crystal  symmetry  system  theory  remark  result
4H-silicon carbide  P6₃mc  pair made of gallium substituting for silicon and vanadium substituting for silicon, most stable configuration of each charge state  HSE06 hybrid DFT  not checked against measurements  Ω_rel at q = 0 6.1 Å3; strain derivative of the formation energy in charge state 0 under tensile biaxial strain in the (001) plane -197 meV/%; minimum ∂E_form/∂ε over orientations, uniaxial tension along [100] with lateral relaxation, charge state 0 -84 meV/%; highest slope of formation energy vs. tensile strain among defect orientations, uniaxial stress along [100], charge 0 -75 meV/%
bare Ru(0001)  -  ordered monolayer of the phosphonic acid C6H2F5O3P (R-PO(OH)2 → RPO3H* + ½ H2, R = pentafluorophenyl), 2.65 molecules per nm², 1 per cell  rev-vdW-DF2  not checked against measurements  monolayer formation energy per molecule from the uncoated substrate and the vapor (negative values favorable) -2.33 eV; reaction energy per unit area relative to the uncoated surface and gas-phase molecules (negative = favorable) -6.2 eV/nm²; work function of the unfunctionalized surface 5.38 eV
amorphous-phase TiSi₂O₆  -  one Ar atom, most stable site in a single supercell, center 3.07 Å from the nearest unperturbed host atom, shortest guest–host distance d(Ar–O) = 3.14 Å  rev-vdW-DF2 on r2SCAN+rVV10 geometries  not checked against measurements; a learned potential made the glass  binding energy of the dissolved species in the host (free gas as zero, negative if bound) -0.22 eV
amorphous indium zinc oxide with an atomic In:Zn ratio of 5:1  -  In atom (bonded to 5 O at 2.05 to 2.50 Å), defect-free, melt-quenched sample 7  HSE06 on r2SCAN geometries  such values missed their lab check, which had only other elements; a learned potential made the glass  C_Q(¹¹⁵In) 205 MHz
periclase (magnesium oxide)  -  (Ga_{Mg}–V_{Mg}) defect complex, most stable configuration of each charge state  HSEsol  the supercell may bias an open shell's anisotropy; not checked against measurements  min eig(Pij), elastic dipole tensor, q = +1, EF − E_VBM = 0 (positive for expansion) -1.1 eV; intermediate principal value of the elastic dipole tensor (positive = expansive) for charge state +1, Fermi level at the VBM 0.6 eV; most positive principal value of the elastic dipole tensor for charge state +1, Fermi level pinned at the VBM (positive for an expansive defect) 1.8 eV
AlI₃* dissociation to AlI₂* and I* on the Al/Ni-terminated NiAl(110) surface at a preadsorbed CH₂CHCH₂ coverage of 3.2 nm⁻²  -  slab area 0.94 × 10⁻¹⁴ cm² per cell  RPBE//rev-vdW-DF2  the surface itself rearranges  ETS − E(gas-phase reactant) 0.76 eV
TiO2  I41/amd  anatase structure, in shear on (011) along [100], other stresses relaxed  RPBE  -  shear component of the Cauchy stress at an imposed shear strain of 16.6% 9.15 GPa; shear component of the Cauchy stress at an imposed shear strain of 17.1% 9.33 GPa
amorphous In-Ga-Zn-O (In:Ga:Zn = 1:3:6)  -  Ga atom (with a share of the trapped electrons; neighbours O at 1.86, 1.87 and 1.87 Å; nearest metal Zn at 2.61 Å; 1.63 Å from the defect) at an O vacancy (charge 0; the missing O was bonded to 1 Ga and 3 Zn; nearest metals Ga at 1.6 Å, Zn at 1.7 Å, Zn at 1.8 Å, Zn at 2.7 Å and Zn at 3.0 Å)  HSE06 ΔSCF on r2SCAN geometries  not checked against measurements; a learned potential made the glass  Ga 2p core-level binding energy shift relative to the Ga average in the defect-free film -0.69 eV
OH-covered monoclinic HfO₂(1̄11) (2.3 terminal OH nm⁻², 2.3 bridging OH nm⁻²)  -  band of the C-C stretch of CH3 bonded to C (mixed with the rock of CH3 bonded to C; the lower in wavenumber of 2 such; one mode per cell) at the reacting site after the step OH* + EtSH → SEt* + H2O, computational cell 1.3 nm² in area  r2SCAN+rVV10  the product may have lower forms  mean bond length ⟨r⟩ of the stretching bonds 1.519 angstrom; Cartesian spring constant between the bonded atoms along the internuclear axis 18.8 eV/Å²; assigned motion's contribution to the vibrational band 42 %
m-zirconia  -  (Hf_{Zr}–Oᵢ) defect complex, charge -1, spin 1/2, about C1 symmetry, nucleus: Zr with 8 O at 2.06 to 2.37 Å, 2.35 Å from the atom with the most spin  PBEsol on HSE06 geometries  this charge is never the stable one  e²qQ/h (⁹¹Zr) -31.8 MHz; net spin within the atom's Voronoi cell -0.004 electrons
dissociation of adsorbed N₂H₄ into 2 adsorbed NH₂ on Rh(111) at a Cp precoverage of 1.9 nm⁻²  -  slab area 1.57 × 10⁻¹⁴ cm² per cell  rev-vdW-DF2  this method missed its lab check on clean surfaces' barriers; any barrier to entering the layer is left out  ETS − E(gas-phase reactant) -0.80 eV
tungsten carbide  P6̄m2  Y_{W}  RPBE on r2SCAN geometries  not checked against measurements; may not be converged with the cell's size  Y impurity formation energy, referenced to bulk Y and bulk W 3.92 eV
elementary step AlH(CH₃)₂F* → AlH(CH₃)₂* + F* at the Al/Ru-terminated (110) surface of RuAl  -  -  r2SCAN+rVV10//rev-vdW-DF2  this method puts whole depositions too far uphill; the slab's lower magnetic state isn't used  reaction energy for separately adsorbed reactants and products 0.05 eV
fluorinated α-Al2O3(0001), with 10.2 F per nm²  -  reaction Al(Me2amd)* + F* + H(Me2amd)(g) → Al(Me2amd)2* + HF(g) (Me2amd = N,N'-dimethylacetamidinate) at a top Al atom (originally bonded to 3 F and 3 O), in a rebuilt form of the surface, 1.37 nm² cell  rev-vdW-DF2//r2SCAN+rVV10  not checked against measurements; the surface has many rebuilt forms, and lower ones may exist  ΔE of ligand uptake 0.08 eV
w-aluminum nitride  -  (Y_{Al}–V_{Al}) defect complex, charge -2, spin 1/2, about Cs symmetry, nucleus: N with 3 Al at 1.81 to 2.06 Å and 1 Y at 2.17 Å, 2.91 Å from the atom with the most spin  DD-PBE0 on HSE06 geometries  -  isotropic hyperfine parameter A_iso of ¹⁴N 6.41 MHz; dipolar hyperfine coupling T of ¹⁴N (A∥ = A_iso + 2T) 2.50 MHz; ¹⁴N NQCC -1.08 MHz; net spin within the atom's Voronoi cell 0.047 electrons
amorphous In-Ga-Zn-O (In:Ga:Zn = 5:1:3)  -  Ga atom (bonded to 4 O; 3.32 Å from the defect) at interstitial H (charge -1; as H on metal; nearest metals Zn at 1.7 Å, In at 1.9 Å, In at 2.7 Å, In at 3.3 Å and Ga at 3.3 Å)  r2SCAN meta-GGA  such values missed their lab check; a learned potential made the glass; usually not the lowest form at this charge  C_Q(⁷¹Ga) -13.7 MHz; η (EFG) 0.73
Mg_4 cluster on the clean InP(110) surface  -  lowest-energy structure found, unreacted with the surface  r2SCAN+rVV10  this method missed its lab check; a much lower form may have been missed; rests on an intact structure that is metastable against reacting with the surface; the flat form isn't level  energy per atom relative to the bulk metal 0.19 eV; binding energy per atom relative to free atoms (positive = bound) 1.63 eV; dissociation energy into adsorbed 2-atom and 2-atom clusters 0.22 eV
amorphous SiO₂ slab carrying 4.1 F atoms per nm² of surface  -  etch step (*O)3SiF + CH3F(g) → (*O)2SiF2 + *OCH3 (CH3F breaking the Si-O back bond), at the Si atom initially bonded to one F (1.56 Å) and three O (1.61, 1.62, 1.64 Å), 1.61 Å bond cleaved, 1.45 nm² surface cell  transition-state theory on HSE06-D3(BJ)//r2SCAN+rVV10  r2SCAN+rVV10 missed its lab check on barriers; one patch of a glass that a learned potential made; one site of one small amorphous model; other bonds change too; the surface is metastable, as it has a lower form  log10 reaction rate (s⁻¹ per free site, from gas, 1 Torr, 25 °C) -42.1; log10 reaction rate (s⁻¹ per free site, from gas, 1 Torr, 250 °C) -23.1; log10 reaction rate (s⁻¹ per free site, from gas, 1 Torr, 600 °C) -12.8; log base 10 of the per-second reaction rate constant of the adsorbed species at 25 °C -36.4; log base 10 of the per-second reaction rate constant of the adsorbed species at 250 °C -15.7; log base 10 of the per-second reaction rate constant of the adsorbed species at 600 °C -4.6
a-InGaZnO₄ model prepared by cooling at 3 K/ps  -  O atom (bonded to 1 In, 1 Ga and 1 Zn; 2.87 Å from the defect) at an O vacancy holding one H (charge -1; as H on metal; the missing O was bonded to 2 In and 1 Zn; nearest metals In at 1.8 Å, In at 1.9 Å, Zn at 2.2 Å, Ga at 3.3 Å and Zn at 3.5 Å)  r2SCAN meta-GGA  not checked against measurements; a learned potential made the glass; it may ionize in a larger cell; metals trap two of the electrons, and in HSE06 such forms are almost never as stable as charge +1; without the cell's charged background, about 0.2 eV higher per unit of positive charge; with the core hole its sign may differ  ΔEB(O 1s, initial state) with respect to the pristine-film O average -0.39 eV; initial-state O 1s core-level shift (CLS) from the same atom's binding energy in the pristine structure 0.14 eV
amorphous indium zinc oxide with an atomic In:Zn ratio of 1:3  -  O atom (bonded to 1 In and 3 Zn; 3.59 Å from the defect) at an O vacancy (charge +2; the missing O was bonded to 2 In and 1 Zn; nearest metals In at 2.4 Å, In at 2.4 Å, Zn at 2.7 Å, Zn at 3.0 Å and Zn at 3.4 Å)  r2SCAN meta-GGA  not checked against measurements; a learned potential made the glass; without the cell's charged background, about 0.2 eV higher per unit of positive charge; with the core hole its sign may differ  ΔEB(O 1s, initial state) with respect to the pristine-film O average -0.52 eV; initial-state O 1s core-level shift (CLS) from the same atom's binding energy in the pristine structure -0.14 eV
H_i near the HfO₂/InP(001) interface with In termination  -  4.5 Å into the InP from interface 2, the lower cation-terminated (001) face of InP against HfO2, bonded to 1 H at charge +1, bonded to 1 In at charge -1, Fermi level at the VBM of InP, against H2 molecules  r2SCAN meta-GGA  one site in one model; not checked against measurements  E^f (q = 0) 1.47 eV
zircon-type hafnium silicate  -  (F_{O}–Y_{Hf}) defect complex, most stable configuration of each charge state  DD-r2SCAN  the supercell may bias an open shell's anisotropy; not checked against measurements  strain derivative of the defect formation energy, dE_f/dε, for biaxial tension in the (001) plane, q = +1, EF at the VBM -221 meV/%; lowest slope of formation energy vs. tensile strain among defect orientations, uniaxial stress along [100], charge +1, Fermi level at the valence band maximum -153 meV/%; maximum strain derivative of the defect formation energy over orientations, uniaxial tension along [100], charge state +1, Fermi level at the VBM -56 meV/%
pristine TiN(100)  -  Ti atom (in C9H21O3Ti; bonded to 3 O, and to N of the surface) of the adsorbed product of the step Ti(OiPr)4 → Ti(OiPr)3* + OiPr*, coverage = 0.86/nm2  RPBE ΔSCF on r2SCAN+rVV10 geometries  its lab check passed, but had no case like this; not fully relaxed in its magnetic state; its calibration, in a metal, may not carry over; the product may have lower forms; less sure for a transition metal in a compound  BE(Ti 2p3/2) relative to the Fermi edge with single-line experimental calibration 454.78 eV
H-saturated diamond(111) with a single H bonded to each surface C atom  -  ordered monolayer of the alkyne C14H26 (C-H* + R-C≡CH → C-CH=CHR*, R = dodecyl), 3.65 molecules per square nanometre, with 1 in the computational cell  BEEF-vdW on rev-vdW-DF2 geometries  not checked against measurements  monolayer formation energy per molecule from the uncoated substrate and the vapor (negative values favorable) -1.66 eV
polar orthorhombic (Pca21) ZrO₂ with Be on 3.12% of the cation sites and compensating vacancies on 1.56% of the O sites  -  biaxially strained (0%) (111) film, single Zr₃₁BeO₆₃ SQS, coherent polarization reversal through the tetragonal structure  HSE06 on r2SCAN+rVV10 geometries  not checked against measurements  transition-state energy for polarization switching, relative to the initial polar state 20.6 meV per formula unit
surface step Si₃H₈* → SiH₃SiH₂* + SiH₃* on Si-terminated tetragonal MoSi₂(112) with a preadsorbed F coverage of 14.5 nm⁻²  -  slab area 1.24 × 10⁻¹⁴ cm² per cell  harmonic transition-state theory on optB88-vdW//rev-vdW-DF2  the same calculation in rev-vdW-DF2 missed its lab check on clean surfaces' barriers; the layer has a lower arrangement that the search missed; the surface itself rearranges; counts from the reactant's rearranged layer; may include a further rebuilding of the surface; no saddle, and the path may rise further  common logarithm of the reaction probability per surface collision from the gas phase at 300 °C, layer blocking not included -18.2
amorphous gallium zinc oxide with an atomic Ga:Zn ratio of 5:1  -  Ga atom (neighbours O at 1.84, 1.84, 1.87 and 1.87 Å; nearest metal Ga at 2.92 Å; 2.0 Å from the defect) at an O vacancy (charge +2; the missing O was bonded to 3 Ga; nearest metals Ga at 1.8 Å, Ga at 2.0 Å, Ga at 2.4 Å, Ga at 3.2 Å and Ga at 3.2 Å)  r2SCAN meta-GGA  such values missed their lab check; a learned potential made the glass  C_Q(⁷¹Ga) 27.5 MHz; η (EFG) 0.27
amorphous In-Ga-Zn-O (In:Ga:Zn = 2:1:2)  -  Ga atom (bonded to 5 O at 1.86 to 2.07 Å), defect-free, melt-quenched sample 5  HSE06 on r2SCAN geometries  such values missed their lab check; a learned potential made the glass  C_Q(⁷¹Ga) -10.1 MHz
the gas-phase protolysis Sn(CH3)2I2 + HI → Sn(CH3)I3 + CH4  -  -  transition-state theory with Eckart tunneling on r2SCAN-D4//ωB97X-D3(BJ)  the same calculation in ωB97M-V missed its lab check on rates  decadic logarithm of the reaction rate constant in cm³ per molecule per second at 100 °C in the high-pressure limit -27.0; decadic logarithm of the reaction rate constant in cm³ per molecule per second at 200 °C in the high-pressure limit -24.3; decadic logarithm of the reaction rate constant in cm³ per molecule per second at 300 °C in the high-pressure limit -22.4; decadic logarithm of the reaction rate constant in cm³ per molecule per second at 400 °C in the high-pressure limit -21.1
indium arsenide  F4̄3m  under (111)[112̄] shear, all other stress components relaxed  DFT (PBEsol)  -  shear component of the Cauchy stress at an imposed shear strain of 21% 2.81 GPa; shear component of the Cauchy stress at an imposed shear strain of 24.5% 3.00 GPa; shear component of the Cauchy stress at an imposed shear strain of 28% 3.12 GPa; shear component of the Cauchy stress at an imposed shear strain of 31.5% 3.14 GPa; shear component of the Cauchy stress at an imposed shear strain of 35% 3.06 GPa
amorphous indium gallium oxide with an atomic In:Ga ratio of 1:2  -  Ga atom (bonded to 5 O; 3.60 Å from the defect) at interstitial H (charge -1; as a hydroxyl; nearest metals Ga at 2.4 Å, In at 2.7 Å, Ga at 2.8 Å, Ga at 3.1 Å and Ga at 3.2 Å)  r2SCAN meta-GGA  not checked against measurements; a learned potential made the glass; metals trap two of the electrons, and in HSE06 such forms are almost never as stable as charge +1; includes a lasting rearrangement of the glass; without the cell's charged background, about 0.2 eV higher per unit of positive charge; with the core hole its sign may differ  ΔEB(Ga 1s, initial state) with respect to the pristine-film Ga average -0.14 eV; initial-state Ga 1s core-level shift (CLS) from the same atom's binding energy in the pristine structure 0.12 eV
Pd/Mo(110), single adatom at a close-packed step  -  -  transition-state theory on PBEsol with r2SCAN+rVV10's prefactor  the same calculation in r2SCAN+rVV10 missed its lab check on barriers  hop frequency per pathway for crossing the descending step at 25 °C 0.016 s⁻¹; hop frequency per pathway for crossing the descending step at 100 °C 10 s⁻¹; hop frequency per pathway for crossing the descending step at 250 °C 16000 s⁻¹; hop frequency per pathway for crossing the descending step at 400 °C 970000 s⁻¹